Task: estimate the r2SCAN result for BeSiB2N4 (Pmn21).
Answer: electrons' distance to the next band at their edge 1.16 eV, holes' least distance to the next band, among the states near their edge 0.17 eV, hole mass in the lightest direction 0.46 mₑ, hole mass in the heaviest direction 3.14 mₑ, distance from the holes' edge to the other spin's 0.00 eV and holes' distance to the next band at their edge 0.25 eV

Q: What does r²SCAN+rVV10 give for WLa₆O₁₂ (R3̄, rhombohedral)?
A: The electrons' distance to the next band at their edge is 0.21 eV, the holes' least distance to the next band, among the states near their edge is 0.00 eV, the hole mass in the lightest direction is 4.38 mₑ, the hole mass in the heaviest direction is 10.77 mₑ, the distance from the holes' edge to the other spin's is 0.00 eV and the holes' distance to the next band at their edge is 0.12 eV.

Q: What does r2SCAN give for Al₇Cu₃O₁₂ (P3̄1m, trigonal)?
A: The electrons' distance to the next band at their edge is 3.04 eV, the holes' least distance to the next band, among the states near their edge is 0.13 eV, the hole mass in the lightest direction is 3.89 mₑ, the distance from the holes' edge to the other spin's is 0.00 eV and the holes' distance to the next band at their edge is 0.13 eV.

Task: estimate the r²SCAN+rVV10 result for ScAgCs₂F₆ (Fm3̄m, cubic).
Answer: electrons' distance to the next band at their edge 1.11 eV, holes' least distance to the next band, among the states near their edge 0.00 eV, hole mass in the lightest direction 4.41 mₑ, hole mass in the heaviest direction 4.41 mₑ, distance from the holes' edge to the other spin's 0.00 eV and holes' distance to the next band at their edge 0.00 eV

Q: What does r²SCAN+rVV10 give for SnSO₄F₂ (P2₁/c, monoclinic)?
A: The electrons' distance to the next band at their edge is 1.23 eV, the holes' least distance to the next band, among the states near their edge is 0.00 eV, the hole mass in the lightest direction is 5.44 mₑ, the hole mass in the heaviest direction is 18.48 mₑ, the distance from the holes' edge to the other spin's is 0.00 eV and the holes' distance to the next band at their edge is 0.10 eV.

Task: estimate the r2SCAN result for SiC (Pbam, orthorhombic).
Answer: electrons' distance to the next band at their edge 1.65 eV, holes' least distance to the next band, among the states near their edge 0.01 eV, hole mass in the lightest direction 0.51 mₑ, hole mass in the heaviest direction 1.77 mₑ, distance from the holes' edge to the other spin's 0.00 eV and holes' distance to the next band at their edge 0.06 eV
When SiC (phase not stated) is measured, the hole mass is 1 m_e.

Q: What does r2SCAN give for CdLi₂GeS₄ (I4̄, tetragonal)?
A: The electrons' distance to the next band at their edge is 0.86 eV, the holes' least distance to the next band, among the states near their edge is 0.00 eV, the hole mass in the lightest direction is 1.31 mₑ, the hole mass in the heaviest direction is 1.66 mₑ, the distance from the holes' edge to the other spin's is 0.00 eV and the holes' distance to the next band at their edge is 0.00 eV.

Q: What does r2SCAN give for AlNaS₂ (I4̄2d, tetragonal)?
A: The electrons' distance to the next band at their edge is 0.25 eV, the holes' least distance to the next band, among the states near their edge is 0.00 eV, the hole mass in the lightest direction is 1.25 mₑ, the hole mass in the heaviest direction is 2.09 mₑ, the distance from the holes' edge to the other spin's is 0.00 eV and the holes' distance to the next band at their edge is 0.37 eV.

Task: estimate the r2SCAN result for AlBiO₃ (Pmc2₁, orthorhombic).
Answer: electrons' distance to the next band at their edge 0.16 eV, holes' least distance to the next band, among the states near their edge 0.41 eV, hole mass in the lightest direction 0.61 mₑ, hole mass in the heaviest direction 0.96 mₑ, distance from the holes' edge to the other spin's 0.00 eV and holes' distance to the next band at their edge 0.52 eV

Task: estimate the r2SCAN result for GaLiO₂ (I4₁/amd, tetragonal).
Answer: electrons' distance to the next band at their edge 2.59 eV, holes' least distance to the next band, among the states near their edge 0.00 eV, hole mass in the lightest direction 1.36 mₑ, hole mass in the heaviest direction 4.36 mₑ, distance from the holes' edge to the other spin's 0.00 eV and holes' distance to the next band at their edge 0.03 eV

Q: What does r²SCAN+rVV10 give for MoCa₃O₆ (R3̄, rhombohedral)?
A: The electrons' distance to the next band at their edge is 0.19 eV, the holes' least distance to the next band, among the states near their edge is 0.01 eV, the hole mass in the lightest direction is 4.66 mₑ, the hole mass in the heaviest direction is 6.52 mₑ, the distance from the holes' edge to the other spin's is 0.00 eV and the holes' distance to the next band at their edge is 0.15 eV.

Q: What does r2SCAN give for Al₂CuNaS₄ (Pc, monoclinic)?
A: The electrons' distance to the next band at their edge is 0.86 eV, the holes' least distance to the next band, among the states near their edge is 0.00 eV, the hole mass in the lightest direction is 4.22 mₑ, the hole mass in the heaviest direction is 19.76 mₑ, the distance from the holes' edge to the other spin's is 0.00 eV and the holes' distance to the next band at their edge is 0.16 eV.

Task: estimate the r²SCAN+rVV10 result for AuCs₃I₂ (P4/mmm, tetragonal).
Answer: electrons' distance to the next band at their edge 1.90 eV, holes' least distance to the next band, among the states near their edge 0.94 eV, hole mass in the lightest direction 0.82 mₑ, hole mass in the heaviest direction 0.96 mₑ, distance from the holes' edge to the other spin's 0.00 eV and holes' distance to the next band at their edge 1.04 eV

Q: What does r²SCAN+rVV10 give for MgGeO₃ (R3c, rhombohedral) (remark: or more)?
A: The electrons' distance to the next band at their edge is 5.00 eV.

Q: What does r²SCAN+rVV10 give for Mg3Mn2(CN2)5 (C2/m)?
A: The electrons' distance to the next band at their edge is 0.15 eV, the holes' least distance to the next band, among the states near their edge is 0.00 eV, the hole mass in the lightest direction is 0.77 mₑ, the hole mass in the heaviest direction is 16.21 mₑ, the distance from the holes' edge to the other spin's is 0.00 eV and the holes' distance to the next band at their edge is 0.02 eV.

Q: What does r2SCAN give for Cu3Ga4Al7O18 (C2/m)?
A: The electrons' distance to the next band at their edge is 1.36 eV, the holes' least distance to the next band, among the states near their edge is 0.00 eV, the hole mass in the lightest direction is 2.27 mₑ, the distance from the holes' edge to the other spin's is 0.00 eV and the holes' distance to the next band at their edge is 0.00 eV.

Task: estimate the r²SCAN+rVV10 result for GeAs₂O₇ (P2₁/c, monoclinic).
Answer: electrons' distance to the next band at their edge 1.30 eV, holes' least distance to the next band, among the states near their edge 0.00 eV, hole mass in the lightest direction 2.95 mₑ, hole mass in the heaviest direction 24.5 mₑ, distance from the holes' edge to the other spin's 0.00 eV and holes' distance to the next band at their edge 0.00 eV

Q: What does r2SCAN give for Al₃Be₂Zn₂Li₃S₁₀ (P1, triclinic)?
A: The electrons' distance to the next band at their edge is 0.30 eV, the holes' least distance to the next band, among the states near their edge is 0.01 eV, the hole mass in the lightest direction is 1.12 mₑ, the hole mass in the heaviest direction is 2.43 mₑ, the distance from the holes' edge to the other spin's is 0.00 eV and the holes' distance to the next band at their edge is 0.06 eV.

Q: What does r²SCAN+rVV10 give for NbAgK₂S₄ (Fddd, orthorhombic)?
A: The electrons' distance to the next band at their edge is 0.25 eV, the holes' least distance to the next band, among the states near their edge is 0.00 eV, the hole mass in the lightest direction is 0.87 mₑ, the hole mass in the heaviest direction is 3.31 mₑ, the distance from the holes' edge to the other spin's is 0.00 eV and the holes' distance to the next band at their edge is 0.21 eV.

Q: What does r2SCAN give for AlAgY₂O₅ (P6̄m2, hexagonal)?
A: The electrons' distance to the next band at their edge is 1.46 eV, the holes' least distance to the next band, among the states near their edge is 0.45 eV, the hole mass in the lightest direction is 2.45 mₑ, the hole mass in the heaviest direction is 21.7 mₑ, the distance from the holes' edge to the other spin's is 0.00 eV and the holes' distance to the next band at their edge is 0.45 eV.

Task: estimate the r²SCAN+rVV10 result for HgNa₂Cl₄ (Fd3̄m, cubic).
Answer: electrons' distance to the next band at their edge 0.46 eV, holes' least distance to the next band, among the states near their edge 0.00 eV, hole mass in the lightest direction 2.43 mₑ, hole mass in the heaviest direction 2.43 mₑ, distance from the holes' edge to the other spin's 0.00 eV and holes' distance to the next band at their edge 0.00 eV

Task: estimate the r²SCAN+rVV10 result for GeSi₂O₆ (C2/c, monoclinic).
Answer: electrons' distance to the next band at their edge 2.19 eV, holes' least distance to the next band, among the states near their edge 0.22 eV, hole mass in the lightest direction 1.72 mₑ, hole mass in the heaviest direction 4.56 mₑ, distance from the holes' edge to the other spin's 0.00 eV and holes' distance to the next band at their edge 0.42 eV

Q: What does r²SCAN+rVV10 give for rutile GeO₂ (P4₂/mnm, tetragonal)?
A: The electrons' distance to the next band at their edge is 4.12 eV, the holes' least distance to the next band, among the states near their edge is 0.73 eV, the hole mass in the lightest direction is 1.21 mₑ, the hole mass in the heaviest direction is 1.84 mₑ, the distance from the holes' edge to the other spin's is 0.00 eV and the holes' distance to the next band at their edge is 0.82 eV.

Task: estimate the r2SCAN result for Ga₂HgSe₂ (R3̄m, rhombohedral).
Answer: electrons' distance to the next band at their edge 1.46 eV, holes' least distance to the next band, among the states near their edge 1.12 eV, hole mass in the lightest direction 0.13 mₑ, hole mass in the heaviest direction 2.41 mₑ, distance from the holes' edge to the other spin's 0.00 eV and holes' distance to the next band at their edge 1.22 eV

Task: estimate the r²SCAN+rVV10 result for SnO₅Se (C2/c, monoclinic).
Answer: electrons' distance to the next band at their edge 1.69 eV, holes' least distance to the next band, among the states near their edge 0.15 eV, hole mass in the lightest direction 2.28 mₑ, hole mass in the heaviest direction 16.02 mₑ, distance from the holes' edge to the other spin's 0.00 eV and holes' distance to the next band at their edge 0.42 eV

Q: What does r2SCAN give for GaOF (Pnma, orthorhombic)?
A: The electrons' distance to the next band at their edge is 2.01 eV, the holes' least distance to the next band, among the states near their edge is 0.00 eV, the hole mass in the lightest direction is 0.93 mₑ, the hole mass in the heaviest direction is 13.73 mₑ, the distance from the holes' edge to the other spin's is 0.00 eV and the holes' distance to the next band at their edge is 0.08 eV.

Task: estimate the r2SCAN result for Y2AuAlO5 (P31m).
Answer: electrons' distance to the next band at their edge 0.58 eV, holes' least distance to the next band, among the states near their edge 0.00 eV, hole mass in the lightest direction 0.74 mₑ, distance from the holes' edge to the other spin's 0.00 eV and holes' distance to the next band at their edge 0.76 eV

Task: estimate the r²SCAN+rVV10 result for CaNaAsO₄ (Cmcm, orthorhombic).
Answer: electrons' distance to the next band at their edge 2.40 eV, holes' least distance to the next band, among the states near their edge 0.04 eV, hole mass in the lightest direction 1.69 mₑ, distance from the holes' edge to the other spin's 0.00 eV and holes' distance to the next band at their edge 0.17 eV

Q: What does r²SCAN+rVV10 give for ordered Mg₀.₄₅Cd₀.₀₅Zn₀.₅O (Pm, monoclinic)?
A: The electrons' distance to the next band at their edge is 1.31 eV, the holes' least distance to the next band, among the states near their edge is 0.00 eV, the hole mass in the lightest direction is 2.21 mₑ, the hole mass in the heaviest direction is 13.65 mₑ, the distance from the holes' edge to the other spin's is 0.00 eV and the holes' distance to the next band at their edge is 0.06 eV.

Task: estimate the r²SCAN+rVV10 result for thortveitite-type In2Ge2O7 (C2/m).
Answer: electrons' distance to the next band at their edge 4.64 eV, holes' least distance to the next band, among the states near their edge 0.02 eV, hole mass in the lightest direction 1.57 mₑ, hole mass in the heaviest direction 6.09 mₑ, distance from the holes' edge to the other spin's 0.00 eV and holes' distance to the next band at their edge 0.37 eV

Q: What does r²SCAN+rVV10 give for Mg(OH)F (P-3m1)?
A: The electrons' distance to the next band at their edge is 2.35 eV, the holes' least distance to the next band, among the states near their edge is 0.00 eV, the hole mass in the lightest direction is 3.39 mₑ, the distance from the holes' edge to the other spin's is 0.00 eV and the holes' distance to the next band at their edge is 0.00 eV.